Calculated properties

With DFT (r2SCAN), we obtain for recoil-free γ-ray resonance absorption by gold-197 in orthorhombic AlAu₂Hf₂ (Cmmm) a Mössbauer quadrupole splitting of gold of 3.93 mm/s, an EFG Vzz (Au) of 36.6 ×10²¹ V/m² and an EFG asymmetry parameter η at the Au site of 0.27.
With DFT (r2SCAN), we obtain for the 193Ir Mössbauer spectrum of Ca2TaIr3 (P63/mmc) a Mössbauer quadrupole splitting of iridium of 5.61 mm/s, an EFG Vzz (Ir) of 36.0 ×10²¹ V/m² and an EFG asymmetry parameter η at the Ir site of 0.25.
Calculations on recoil-free γ-ray resonance absorption by iridium-193 in tetragonal IrMgY₂ (P4/mmm) with DFT (r2SCAN) yield a Mössbauer quadrupole splitting of iridium of -0.68 mm/s, an EFG Vzz (Ir) of -4.40 ×10²¹ V/m² and an EFG asymmetry parameter η at the Ir site of 0.00.
Calculations on recoil-free γ-ray resonance absorption by gold-197 in rhombohedral AuBr₂Rb (R-3m) with r2SCAN+rVV10 yield a Mössbauer quadrupole splitting of gold of -3.94 mm/s, an EFG Vzz (Au) of -37.2 ×10²¹ V/m² and an EFG asymmetry parameter η at the Au site of 0.00.
With DFT (r2SCAN), we obtain for recoil-free γ-ray resonance absorption by gold-197 in hexagonal Au₂Mg₃Sr (P6/mmm) a Mössbauer quadrupole splitting of gold of 1.33 mm/s, an EFG Vzz (Au) of 12.6 ×10²¹ V/m² and an EFG asymmetry parameter η at the Au site of 0.04.
Calculations on recoil-free γ-ray resonance absorption by gold-197 in tetragonal Au₂CaO₈Sr₄ (I4/mmm) with DFT (r2SCAN) yield a Mössbauer quadrupole splitting of gold of 1.96 mm/s, an EFG Vzz (Au) of 18.5 ×10²¹ V/m² and an EFG asymmetry parameter η at the Au site of 0.00.
Calculations on the 193Ir Mössbauer spectrum of Sc2Ni15Ir2 (R-3m) with DFT (r2SCAN) yield a Mössbauer quadrupole splitting of iridium of 0.79 mm/s, an EFG Vzz (Ir) of 5.13 ×10²¹ V/m² and an EFG asymmetry parameter η at the Ir site of 0.00.
Calculations on recoil-free γ-ray resonance absorption by gold-197 in tetragonal AuHf₂Nb (P4/mmm) with DFT (r2SCAN) yield a Mössbauer quadrupole splitting of gold of -3.06 mm/s, an EFG Vzz (Au) of -28.9 ×10²¹ V/m² and an EFG asymmetry parameter η at the Au site of 0.00.